Sn<sub>2</sub>CuAg (P3m1), same cell size and shape as AgCuAl<sub>2</sub>
functional: PBE
density of states within about 0.2 eV of the Fermi level: 0.364 states/eV per atom
mean Fermi velocity: 9.520 10⁵ m/s

Ga2AlN3 (I-4m2)
functional: MACE-MPA-0 (machine-learned potential)
remark: without LO-TO splitting
highest zone-center phonon: 732 cm⁻¹

CrAgSeTe (R3m), +3% equibiaxial strain in (0001)
functional: MACE-MPA-0 (machine-learned potential)
volume: 30 Å³ per atom

NbLiO<sub>3</sub> (C2/m)
functional: PBE
shortest distance from O to its first shell of neighbours: 1.950 Å
longest distance from O to its first shell of neighbours: 2.083 Å